Formula & System & Theory & Remark & Mean Y ECoN & Mean distance from Y to its bonded neighbours [Å] & Mean Bader charge qB of yttrium [e] & d_min(Y–H) [Å] & Bond-vector change averaged over bonds far from the dopants [Å] \\
\hline
t-Hf0.5Zr0.5O2 (101) slab in vacuum (P42/nmc, 6 cation layers) & indexed on a 3.6 × 3.6 × 5.2 Å cell, Hf and Zr in alternate planes, bare, doped with 1 Y for Hf and 1 interstitial H per 45 Å² cell, dopants in the outermost cation layer & r2SCAN+rVV10 & not checked against measurements & 6.4 & 2.303 & 2.27 & 3.21 & 0.01 \\
unsupported (110) slab of rutile TiO2 (space group P42/mnm) containing 6 cation layers & 2×1 cell, bare, doped with 1 Y for Ti and 1 interstitial H per 38 Å² cell, dopants in the middle layers & r2SCAN+rVV10 & not checked against measurements & 5.9 & 2.177 & 2.23 & 3.98 & 0.02 \\